clean Si(111)-2×2 with adatoms, reaction PH3(g) → PH2* + H* (dissociative adsorption; PH2 goes to the Si rest atom and H to the Si adatom) at an adatom and the nearest rest atom (bare Si and bare Si), 1.54 nm² cell
functional: RPBE//r2SCAN+rVV10
remark: not checked against measurements; the path was followed in a higher electronic state; the surface has already gained unpaired spins
reactant adsorption energy (negative if bound): 0.02 eV

amorphous 2:1:2 indium-gallium-zinc oxide, O atom (bonded to 2 Ga and 1 Zn; 3.03 Å from the defect) at an O vacancy (charge +2; the missing O was bonded to 1 Ga and 3 Zn; nearest metals Ga at 1.8 Å, Zn at 2.0 Å, Zn at 2.2 Å, Zn at 2.7 Å and In at 3.6 Å)
functional: DFT (r2SCAN)
remark: not checked against measurements; a learned potential made the glass; without the cell's charged background, about 0.2 eV higher per unit of positive charge; with the core hole its sign may differ
O 1s binding energy shift without final-state effects, relative to the O average in the defect-free film: -0.05 eV
initial-state O 1s core-level binding energy shift relative to the same atom in the defect-free structure: 0.04 eV

baddeleyite-type HfO$_{2}$, Rh in an interstitial position, net magnetization 1 μB (q = +4), 0 μB (q = +3)
functional: hybrid DFT (HSE06)
remark: an unsure charge correction; such values missed their lab check
spectral width of the emission at T = 0 K (e⁻ capture, initial q = +4): 0.50 eV

substitutional W on the Hf site in amorphous Hf$_{41}$Si$_{11}$N$_{48}$, arithmetic mean over sites
functional: DFT (r2SCAN)
remark: a learned potential made the glass
net atomic charge of W from Bader analysis: 1.23 e
Bader volume of W: 15.7 Å3
W magnetic moment: 0.1 μ_B
distance between W and the closest atom: 2.06 Å

Ru$_{2}$Si (Pnma), Cl incorporated on the Si sublattice
functional: LAK + defect scattering theory
remark: not checked against measurements
orientationally averaged specific residual resistivity (dilute limit): 18.7 μΩ cm per at.%

the fcc Rh(111) / 3.6 H atoms per nm² / fcc Rh(111) junction, listed from the bottom up, close-packed rows parallel, the two leads aligned
functional: LAK + Landauer transport
remark: the same calculation in r2SCAN missed its lab check on sharp joins of pure metals; an idealized interface
resistance-area product: 0.0238 fΩ m²
mean electron reflectance: 5.04 %
ballistic Landauer conductance per unit area: 2.123 ×10¹⁵ S/m²

acac adsorbed on Si-terminated PtSi(011) (axes b < a < c), acac: acetylacetonate
functional: RPBE//rev-vdW-DF2
remark: the same calculation in rev-vdW-DF2 missed its lab check
E$_{form}$ (ref. CH$_{4}$(g), H$_{2}$O(g), H$_{2}$(g)): 5.23 eV

LiBi (P4/mmm)
functional: PBEsol + Boltzmann transport
remark: the same calculation in r2SCAN missed its lab check
ρ$_{a}$(295 K), phonon-limited: 7.50 uOhm cm
phonon-limited electrical resistivity along c at 295 K: 19.3 uOhm cm
ρ$_{ph}$,avg at 295 K (average over directions): 9.42 uOhm cm